Calculated properties

According to PET-OMat-S (machine-learned potential), B3 ZnO has an energy relative to the wurtzite structure of 4.99 meV/atom.